Calculated properties

mBJ run on In8P3As5 in Pm, Pm chemical order, 46% hetero-pairs finished: calculated energy gap = 0.85 eV